formula & case & functional & remark & result \\
\hline
BCl3 adsorbed on Si(110), with one H on each top Si atom & coverage 0.80 per nm², intact & HSE06-D3//r2SCAN+rVV10 & not checked against measurements & E$_{ad}$ (negative values indicate attraction to the surface) -0.36 eV \\
HBr adsorbate on a fluorinated m-HfO$_2$($\bar{1}$11) slab, 18.3 F atoms/nm² & coverage 0.76 per nm², intact & r2SCAN+rVV10 & not checked against measurements; the surface is metastable, as it has a lower form & E$_{ad}$ (negative values indicate attraction to the surface) -0.37 eV \\
(1,3-cyclohexadiene)(methylcyclopentadienyl)iridium adsorbed on bare Ir(111) & coverage 0.98 per nm², intact & rev-vdW-DF2 & the same calculation in r2SCAN+rVV10 missed its lab check; partly dissociated, with a bond stretched by over 18% & E$_{ad}$ (negative values indicate attraction to the surface) -2.17 eV \\
EtOH adsorbed on dried amorphous SiO2, with strained, exposed Si and 1.4 free OH per nm² & coverage 0.69 per nm², intact & RPA+rSE@PBEsol//r2SCAN+rVV10 & the same calculation in CCSD(T)-corrected RPA+rSE missed its lab check; one small patch, and a learned potential made the glass; the surface is metastable, as it has a lower form & E$_{ad}$ (negative values indicate attraction to the surface) -1.44 eV \\
BuNH2 adsorbed on bare Cu2O(111) & coverage 0.81 per nm², intact & rev-vdW-DF2//r2SCAN+rVV10 & - & E$_{ad}$ (negative values indicate attraction to the surface) -1.87 eV \\
Ti(CH3CH(CH3)O)4 adsorbed on N/Ti-terminated TiN(100) & - & optB88-vdW//rev-vdW-DF2 & the same calculation in rev-vdW-DF2 missed its lab check & adsorption energy, with more negative values meaning stronger binding -4.37 eV; formation energy ΔE$_f$ with respect to solid titanium and gaseous CH$_4$, H$_2$O and H$_2$ -0.58 eV \\
DMAC (AlMe2Cl) on bare GaP(110) & coverage 0.80 per nm², intact & r2SCAN+rVV10 & this method missed its lab check; counts from the monomer, though the vapour can be largely dimers & E$_{ad}$ (negative values indicate attraction to the surface) -1.81 eV \\
GaEt3 adsorbed on hydroxylated hexagonal La2O3(0001), with 10.0 OH per nm² & coverage 0.83 per nm², intact & RPBE-D3//r2SCAN+rVV10 & not checked against measurements; one of several forms of this termination; the surface is metastable, as it has a lower form & E$_{ad}$ (negative values indicate attraction to the surface) -1.57 eV \\
CF2 adsorbed on bare Pt(111) & coverage 0.94 per nm², intact & vdW-DF2 & the same calculation in r2SCAN+rVV10 missed its lab check & E$_{ad}$ (negative values indicate attraction to the surface) -2.16 eV \\
dichloro(tetramethylethylenediamine)cobalt adsorbed on hydroxylated α-Al2O3(0001), with 15.3 bridging OH per nm² & coverage 0.73 per nm², intact & ωB97M-V//r2SCAN+rVV10 & not checked against measurements & E$_{ad}$ (negative values indicate attraction to the surface) -1.16 eV \\
SiH2(NEt2)2 adsorbed on bare C54-TiSi2(001) & coverage 0.64 per nm², intact & rev-vdW-DF2 & not checked against measurements; partly dissociated, with a bond stretched by over 18%; the thin slab distorts; the surface is metastable, as it has a lower form & E$_{ad}$ (negative values indicate attraction to the surface) -1.73 eV \\
CH3NCH2 adsorbed on Si-terminated hexagonal MoSi2(10-11) & - & r2SCAN+rVV10//rev-vdW-DF2 & the same calculation in rev-vdW-DF2 missed its lab check & adsorption energy, with more negative values meaning stronger binding -2.22 eV; E$_f$ [CH$_4$(g)/NH$_3$(g)/H$_2$(g) reference] 1.27 eV \\
SiMe3(NHSiMe3) adsorbed on bare anatase TiO2(101) & coverage 0.52 per nm², intact & rev-vdW-DF2//r2SCAN+rVV10 & not checked against measurements & E$_{ad}$ (negative values indicate attraction to the surface) -0.83 eV \\
Ru(acac)3 adsorbed on bare Ru(0001) & coverage 0.63 per nm², intact & vdW-DF2 & the same calculation in r2SCAN+rVV10 missed its lab check; partly dissociated, with a bond stretched by over 18% & E$_{ad}$ (negative values indicate attraction to the surface) -1.59 eV \\
Ru(EtCp)2 adsorbed on a free monolayer of WSe2 & coverage 0.66 per nm², intact & ωB97M-V//r2SCAN+rVV10 & not checked against measurements & E$_{ad}$ (negative values indicate attraction to the surface) -0.84 eV \\
CF3 adsorbed on bare W(110) & coverage 0.88 per nm², intact & rev-vdW-DF2 & the same calculation in r2SCAN+rVV10 missed its lab check; at best metastable, as a reacted form is lower in r2SCAN+rVV10 & E$_{ad}$ (negative values indicate attraction to the surface) -2.52 eV \\
HfBr4 adsorbed on amorphous Si3N4 with 4.3 NH2 and 4.3 NH per nm² & coverage 0.86 per nm², intact & ωB97M-V//r2SCAN+rVV10 & not checked against measurements; one small patch, and a learned potential made the glass; the surface is metastable, as it has a lower form; at best metastable, as a reacted form is lower in r2SCAN+rVV10 & E$_{ad}$ (negative values indicate attraction to the surface) -2.30 eV \\
InMe3 adsorbed on bare NiSi(010), in the setting Pnma, whose b is the shortest axis & coverage 0.89 per nm², intact & r2SCAN+rVV10 & not checked against measurements; partly dissociated, with a bond stretched by over 18%; the thin slab distorts; the surface is metastable, as it has a lower form; at best metastable, as a reacted form is lower in r2SCAN+rVV10 & E$_{ad}$ (negative values indicate attraction to the surface) -1.58 eV \\
Br$_2$ on hydroxylated monoclinic ZrO$_2$($\bar{1}$11) with 4.5 bridging OH per nm² & coverage 0.75 per nm², intact & rev-vdW-DF2//r2SCAN+rVV10 & not checked against measurements; a bond of the surface opens & E$_{ad}$ (negative values indicate attraction to the surface) -0.80 eV \\
RuF4 adsorbed on Ru/Si-terminated CsCl-type RuSi(110) & - & rev-vdW-DF2 & this method missed its lab check & adsorption energy, with more negative values meaning stronger binding -3.77 eV; formation energy relative to Ru(s), HF(g) and H$_2$(g) 0.30 eV \\
RuO$_4$/wz-ZnO(10$\bar{1}$0), hydroxylated (terminal OH: 3.0 nm⁻², bridging OH: 3.0 nm⁻², H$_2$O: 3.0 nm⁻²) & coverage 0.75 per nm², intact & HSE06-D3//r2SCAN+rVV10 & not checked against measurements & E$_{ad}$ (negative values indicate attraction to the surface) -0.55 eV \\
Mo(NMe2)4 adsorbed on Mo(110), with half a layer of O in threefold hollows (2×1) & coverage 0.89 per nm², intact & rev-vdW-DF2 & not checked against measurements & E$_{ad}$ (negative values indicate attraction to the surface) -2.26 eV \\
Zr(NEtMe)4 adsorbed on a free monolayer of MoS2 & coverage 0.72 per nm², intact & RPBE-D3//r2SCAN+rVV10 & not checked against measurements & E$_{ad}$ (negative values indicate attraction to the surface) -1.02 eV \\
AlMeCl2 adsorbed on bare CoSi2(111), ending in a Si-Co-Si trilayer & coverage 0.91 per nm², intact & r2SCAN+rVV10 & not checked against measurements; counts from the monomer, though the vapour can be largely dimers; at best metastable, as a reacted form is lower in r2SCAN+rVV10 & E$_{ad}$ (negative values indicate attraction to the surface) -1.74 eV \\